Calculated properties

Task: estimate the r2SCAN result for ScRu2Al(331) [Fm-3m].
Answer: specific surface energy 2.15 J m⁻²

Q: What does r2SCAN+rVV10 give for the (210) surface of Ge(SO3)(SeO3) [P213]?
A: The specific surface energy is 0.96 J m⁻².

Q: What does r2SCAN give for Sr3ZnTe4(101) [P-421c]?
A: The specific surface energy is 0.40 J m⁻².

Q: What does r2SCAN give for the (10-1) surface of NiPd2Te2 [P21/m] (no spin)?
A: The specific surface energy is 0.61 J m⁻².

Task: estimate the r2SCAN result for the (100) surface of orthorhombic CaHfO3 [Pnma].
Answer: specific surface energy 1.50 J m⁻²

Q: What does r2SCAN give for half-Heusler NiZnSb(100) (non-spin-polarized)?
A: The specific surface energy is 1.25 J m⁻².

Task: estimate the PBEsol result for a (201)-oriented surface of MgZnAlO2(BO3) [Pbam].
Answer: specific surface energy 1.05 J m⁻²

Task: estimate the r2SCAN+rVV10 result for the (10-17) surface of Ca3Zn2As2Se2 [R-3m].
Answer: specific surface energy 0.59 J m⁻²